First-principles data

Compound & Case & Theory & Remark & Segregation energy relative to a substitutional site in bulk Mo (negative = favorable segregation) [eV] \\
\hline
Y located at the Σ7 (321)[$\bar{1}$11] symmetrical tilt grain boundary in body-centred cubic Mo & substituting on the most open Mo site, one solute atom per 0.93 nm² & DFT (r2SCAN) & this method missed its lab check & -1.86 \\